[LDA] C (carbon) in Fd-3m, No. 227: E − E(R-3m, form 1) = -12.56 meV/atom, modulus of rigidity (Hill average) = 550.6 GPa, Hill-averaged Young's modulus = 1183 GPa, ν (Hill average) = 0.074, Vickers hardness (empirical model) = 83.15 GPa [observed: shear modulus 535 GPa (diamond), Young's modulus 1200 GPa (diamond, 298 K), Poisson's ratio 0.068 (diamond, treated as isotropic solid), Knoop hardness 7000 kgf/mm² (diamond, natural)]